DFT results

r2SCAN meta-GGA predicts that Li3AuS2 in No. 72 has a density of 4.56 g/cm³, an energy above competing phases of -6 meV/atom and a cohesive energy of 3.52 eV/atom.

r2SCAN meta-GGA gives Sr3N2 in Immm a density of 3.96 g/cm³, a cohesive energy of 3.58 eV/atom and a states at Fermi level of 0.15 per eV per atom.

DFT (PBE) gives ZrSe3 in P21/m a density of 5.13 g/cm³, an energy above competing phases of -32 meV/atom and a cohesive energy of 4.59 eV/atom.

r²SCAN+rVV10 gives Ba3PCl3 in Pm-3m a density of 3.55 g/cm³, an energy above competing phases of 62 meV/atom and a cohesive energy of 4.40 eV/atom.

r2SCAN meta-GGA predicts that UPtB4 in No. 65 has a density of 12.36 g/cm³, an energy above competing phases of 143 meV/atom, a cohesive energy of 6.38 eV/atom and a states at Fermi level of 0.46 per eV per atom.

r²SCAN+U predicts that lithium zinc silicate in No. 82 has a density of 3.50 g/cm³ and an energy above competing phases of 11 meV/atom.

r2SCAN meta-GGA gives Os5Cu3 in No. 187 a density of 17.71 g/cm³, an energy above competing phases of 122 meV/atom, a cohesive energy of 6.41 eV/atom and a states at Fermi level of 0.60 per eV per atom.

DFT (PBE) gives Ca2Gd in No. 164 a density of 3.44 g/cm³, an energy above competing phases of 103 meV/atom, a cohesive energy of 2.40 eV/atom and a states at Fermi level of 1.75 per eV per atom.

r2SCAN meta-GGA predicts that Li2SiN2 in No. 122 has a density of 2.57 g/cm³, an energy above competing phases of 47 meV/atom and a cohesive energy of 4.55 eV/atom.

r2SCAN meta-GGA gives cesium tetrafluoroaluminate in No. 123 a density of 4.36 g/cm³, an energy above competing phases of 10 meV/atom and a cohesive energy of 4.93 eV/atom.

Measurements on GaP (F-43m) find a density of 4.13 g/cm³ (zincblende, 300 K) and a cohesive energy of 174 kcal/mol, or 3.77 eV per atom (zincblende). r2SCAN meta-GGA gives gallium phosphide a density of 4.13 g/cm³, an energy above competing phases of -459 meV/atom and a cohesive energy of 3.64 eV/atom.

r2SCAN meta-GGA gives YNi2Be3 in P6/mmm a density of 5.29 g/cm³, an energy above competing phases of 32 meV/atom, a cohesive energy of 4.47 eV/atom and a states at Fermi level of 0.42 per eV per atom.

r²SCAN+D4 gives C6H3N2Br5 in P1 (no spin) a density of 2.80 g/cm³.

r2SCAN meta-GGA gives CsCuF6 in No. 148 a density of 3.94 g/cm³, an energy above competing phases of 30 meV/atom and a cohesive energy of 2.88 eV/atom.

r2SCAN meta-GGA gives NaFe2O2N in Cm a density of 3.93 g/cm³, an energy above competing phases of 57 meV/atom and a cohesive energy of 4.67 eV/atom.

r²SCAN+U gives Na2CoCl4 in Fd-3m a density of 2.49 g/cm³ and an energy above competing phases of 23 meV/atom.